Computed values

Task: estimate the DFT (r2SCAN) result for the Ru interstitial in YAG garnet.
Answer: distance from the Ru atom to its nearest neighbour, O (charge +5) 1.86 Å, distance from the Ru atom to its nearest neighbour, O (charge +4) 1.83 Å, distance from the Ru atom to its nearest neighbour, O (charge +3) 1.93 Å, distance from the Ru atom to its nearest neighbour, O (charge +2) 2.02 Å, distance from the Ru atom to its nearest neighbour, O (charge +1) 2.02 Å and distance from the Ru atom to its nearest neighbour, O (charge 0) 2.10 Å

Q: What does hybrid DFT (HSE06) give for Ru on Li's site in ferroelectric LiNbO3 (space group R3c) (remark: this charge state isn't settled)?
A: The distance from the Ru atom to its nearest neighbour, O (charge +1) is 2.08 Å, the displacement of the Ru atom from the lattice site (charge +1) is 0.35 Å, the distance from the Ru atom to its nearest neighbour, O (charge -1) is 2.04 Å and the displacement of the Ru atom from the lattice site (charge -1) is 1.61 Å.

Task: estimate the DD-RSH-CAM result for Ru on Li's site in ferroelectric LiTaO3 (space group R3c).
Answer: distance from the Ru atom to its nearest neighbour, O (charge +2) 2.00 Å, displacement of the Ru atom from the lattice site (charge +2) 0.33 Å, distance from the Ru atom to its nearest neighbour, O (charge +1) 2.08 Å, displacement of the Ru atom from the lattice site (charge +1) 0.38 Å, distance from the Ru atom to its nearest neighbour, O (charge 0) 2.11 Å and displacement of the Ru atom from the lattice site (charge 0) 0.42 Å

Task: estimate the DD-RSH-CAM result for Ru incorporated on the Ti sublattice in anatase (titanium dioxide).
Answer: distance from the Ru atom to its nearest neighbour, O (charge +1) 1.92 Å, displacement of the Ru atom from the lattice site (charge +1) 0.00 Å, distance from the Ru atom to its nearest neighbour, O (charge 0) 1.93 Å, displacement of the Ru atom from the lattice site (charge 0) 0.00 Å, distance from the Ru atom to its nearest neighbour, O (charge -1) 1.97 Å and displacement of the Ru atom from the lattice site (charge -1) 0.04 Å

Q: What does hybrid DFT (HSE06) give for interstitial Ru in monoclinic ZrO2 (space group P21/c)?
A: The distance from the Ru atom to its nearest neighbour, O (charge -2) is 2.01 Å.

Q: What does DFT (r2SCAN) give for Ru incorporated on the Ti sublattice in cubic strontium titanate?
A: The distance from the Ru atom to its nearest neighbour, O (charge +1) is 1.94 Å, the displacement of the Ru atom from the lattice site (charge +1) is 0.00 Å, the distance from the Ru atom to its nearest neighbour, O (charge 0) is 1.94 Å, the displacement of the Ru atom from the lattice site (charge 0) is 0.00 Å, the distance from the Ru atom to its nearest neighbour, O (charge -1) is 1.99 Å and the displacement of the Ru atom from the lattice site (charge -1) is 0.00 Å.

Task: estimate the hybrid DFT (HSE06) result for Ru on Si's site in Si2ON2 (space group Cmc21).
Answer: distance from the Ru atom to its nearest neighbour, O (charge +1) 1.79 Å, displacement of the Ru atom from the lattice site (charge +1) 0.17 Å, distance from the Ru atom to its nearest neighbour, O (charge 0) 1.81 Å, displacement of the Ru atom from the lattice site (charge 0) 0.23 Å, distance from the Ru atom to its nearest neighbour, O (charge -1) 1.92 Å and displacement of the Ru atom from the lattice site (charge -1) 0.32 Å

Task: estimate the DD-RSH-CAM result for Ru on Cu's site in Cu2O (space group Pn-3m) (remark: this charge state isn't settled).
Answer: distance from the Ru atom to its nearest neighbour, O (charge +3) 1.93 Å, displacement of the Ru atom from the lattice site (charge +3) 0.01 Å, distance from the Ru atom to its nearest neighbour, O (charge +1) 1.95 Å, displacement of the Ru atom from the lattice site (charge +1) 0.00 Å, distance from the Ru atom to its nearest neighbour, O (charge 0) 1.97 Å and displacement of the Ru atom from the lattice site (charge 0) 0.00 Å

Q: What does DD-RSH-CAM give for Ru incorporated on the La sublattice in hexagonal lanthanum oxide?
A: The distance from the Ru atom to its nearest neighbour, O (charge -1) is 1.95 Å, the displacement of the Ru atom from the lattice site (charge -1) is 1.08 Å, the distance from the Ru atom to its nearest neighbour, O (charge -2) is 2.04 Å, the displacement of the Ru atom from the lattice site (charge -2) is 1.19 Å, the distance from the Ru atom to its nearest neighbour, O (charge -3) is 2.11 Å and the displacement of the Ru atom from the lattice site (charge -3) is 1.29 Å.

Q: What does DD-RSH-CAM give for Ru incorporated on the Be sublattice in wurtzite beryllium oxide?
A: The distance from the Ru atom to its nearest neighbour, O (charge -3) is 2.01 Å, the displacement of the Ru atom from the lattice site (charge -3) is 0.28 Å, the distance from the Ru atom to its nearest neighbour, O (charge -4) is 1.95 Å and the displacement of the Ru atom from the lattice site (charge -4) is 0.56 Å.

Task: estimate the hybrid DFT (HSE06) result for Ru incorporated on the Nb sublattice in B-niobium pentoxide (space group C2/c, no. 15).
Answer: distance from the Ru atom to its nearest neighbour, O (charge 0) 1.79 Å, displacement of the Ru atom from the lattice site (charge 0) 0.15 Å, distance from the Ru atom to its nearest neighbour, O (charge -1) 1.80 Å, displacement of the Ru atom from the lattice site (charge -1) 0.17 Å, distance from the Ru atom to its nearest neighbour, O (charge -2) 1.96 Å and displacement of the Ru atom from the lattice site (charge -2) 0.23 Å

Task: estimate the hybrid DFT (HSE06) result for Ru incorporated on the Ge sublattice in alpha-quartz germanium dioxide.
Answer: distance from the Ru atom to its nearest neighbour, O (charge 0) 1.81 Å, displacement of the Ru atom from the lattice site (charge 0) 0.30 Å, distance from the Ru atom to its nearest neighbour, O (charge -1) 1.92 Å, displacement of the Ru atom from the lattice site (charge -1) 0.40 Å, distance from the Ru atom to its nearest neighbour, O (charge -2) 1.79 Å and displacement of the Ru atom from the lattice site (charge -2) 0.71 Å

Task: estimate the DD-RSH-CAM result for Ru incorporated on the Hf sublattice in zircon-type hafnium silicate.
Answer: distance from the Ru atom to its nearest neighbour, O (charge -1) 2.18 Å, displacement of the Ru atom from the lattice site (charge -1) 0.00 Å, distance from the Ru atom to its nearest neighbour, O (charge -2) 2.24 Å, displacement of the Ru atom from the lattice site (charge -2) 0.00 Å, distance from the Ru atom to its nearest neighbour, O (charge -4) 2.11 Å and displacement of the Ru atom from the lattice site (charge -4) 0.73 Å

Q: What does DFT (r2SCAN) give for Ru incorporated on the W sublattice in WO3 (tungsten trioxide) (space group P21/c, no. 14)?
A: The distance from the Ru atom to its nearest neighbour, O (charge -1) is 1.80 Å, the displacement of the Ru atom from the lattice site (charge -1) is 0.12 Å, the distance from the Ru atom to its nearest neighbour, O (charge -2) is 1.81 Å, the displacement of the Ru atom from the lattice site (charge -2) is 0.13 Å, the distance from the Ru atom to its nearest neighbour, O (charge -4) is 1.92 Å and the displacement of the Ru atom from the lattice site (charge -4) is 0.19 Å.

Q: What does hybrid DFT (HSE06) give for the Ru interstitial in polar orthorhombic hafnium oxide (space group Pca21, no. 29)?
A: The distance from the Ru atom to its nearest neighbour, O (charge -2) is 2.00 Å.

Q: What does DD-RSH-CAM give for Ru on Y's site in cubic Y2O3 (space group Ia-3) (on the 8a site with 6 O neighbours at a mean 2.28 Å)?
A: The distance from the Ru atom to its nearest neighbour, O (charge +4) is 1.86 Å, the displacement of the Ru atom from the lattice site (charge +4) is 0.25 Å, the distance from the Ru atom to its nearest neighbour, O (charge +3) is 1.86 Å, the displacement of the Ru atom from the lattice site (charge +3) is 0.14 Å, the distance from the Ru atom to its nearest neighbour, O (charge +2) is 1.97 Å and the displacement of the Ru atom from the lattice site (charge +2) is 0.00 Å.